First-principles data

1. Rh₄Zn₃Zr [R-3m]: DFT (r2SCAN) reflectivity at 450 nm 51 %, reflectivity at 550 nm 50 %, reflectivity at 633 nm 53 %, reflectivity at 650 nm 53 %
2. Al₂EuGa₂ [I4/mmm]: DFT (r2SCAN) 5d orbital population per Eu atom (occupied states) 1.7, centre of gravity of the occupied Eu 5d states with respect to the Fermi energy -3.30 eV, 4f orbital population per Eu atom (occupied states) 6.8, centre of gravity of the occupied Eu 4f states with respect to the Fermi energy -0.61 eV, 4s orbital population per Ga atom (occupied states) 1.0, centre of gravity of the occupied Ga 4s states with respect to the Fermi energy -7.37 eV
3. Br₆KNa₂U [R3]: r²SCAN+U spacing between the uppermost valence band and the next one of like spin 0.00 eV, energy spacing ΔE between the α- and β-spin valence-band tops 2.44 eV
4. FePd₂Rh [P4mm]: DFT (r2SCAN) compression modulus 187 GPa
5. Cr₃H₁₂K₂Sr [R-3m]: DFT (r2SCAN) net magnetization 0.00 μB/atom
6. Cu₃F₁₂Rb₂Zn [R-3m]: DFT (r2SCAN) net magnetization 0.09 μB/atom
7. Fe₅Sn [C2/m]: DFT (r2SCAN) volume 13.1 A^3/atom
8. cobalt(II) iodate [P2₁]: DFT (r2SCAN) elastic modulus c44 30.4 GPa, elastic modulus c55 30.9 GPa, elastic modulus c66 19.5 GPa, elastic modulus c15 1.2 GPa, elastic modulus c25 -0.5 GPa, elastic modulus c35 0.1 GPa